compound  symmetry  method  modulus of rigidity [GPa]  Young's modulus of elasticity [GPa]  Poisson ratio  theoretical density [g/cc]  bulk modulus B [GPa]  Ranganathan–Ostoja-Starzewski anisotropy index
orthorhombic ZrNi₅B₂  Immm  r2SCAN  115  297  0.29  8.08  238  0.70
Sr3BiP  Pm-3m  r2SCAN+rVV10  24.9  60.0  0.21  4.44  34.0  1.1
TiCu3Zn9  C2/m  r2SCAN  55.4  143  0.29  7.72  111  0.33
ZrCoAl5  P4/mmm  r2SCAN  87.6  212  0.21  4.24  121  0.09
Fr2NaCoH6  P-3m1  r2SCAN  8.1  20.1  0.25  4.77  13.2  2.5
monoclinic BiRe₂O₆  C2/c  r2SCAN  95.0  239  0.26  10.3  154  1.6
cubic Sm₂Ru₃Sn₅  I4̄3m  r2SCAN  40.2  108  0.35  9.27  117  0.04
monoclinic Mg₂In₃Sn₄  C2/m  r2SCAN  11.3  30.3  0.34  6.00  26.7  9.4
monoclinic RbAlBP₂O₈(OH)  P2₁/c  r2SCAN  36.2  88.8  0.23  3.07  46.2  2.2
Mn2Nb2O7  C2/m  r2SCAN+U  30.9  84.4  0.36  4.32  92.6  0.96
CuPt-ordered In₀.₅Ga₀.₅Sb  -  r2SCAN+rVV10  26.9  68.4  0.27  5.63  49.5  0.50
BaCa2Bi2O7  I4/mmm  r2SCAN  43.4  115  0.33  6.48  110  0.50
BaPtRhO6  P312  r2SCAN  35.0  94.0  0.34  6.47  93.4  0.83
cubic LiCu₃TiSe₄  P4̄3m  r2SCAN  22.2  57.9  0.30  5.01  49.0  0.07
monoclinic Y₆P₅  C2/m  r2SCAN  55.1  134  0.21  4.24  78.2  0.34
monoclinic CuNiO₂  C2/m  r2SCAN+U  69.9  185  0.33  6.65  161  1.9